First-principles data

FrK2NbO4 in I-42m, neutral Fr interstitial, 32-atom cell by r²SCAN -> largest host-atom relaxation distance 1.043 angstrom
NbS in P3m1, bismuth replacing niobium (Bi_Nb), substituted fraction x = 1/18 by r²SCAN -> density of states N(E) averaged over approximately E_F ± 0.4 eV 0.606 states/eV per atom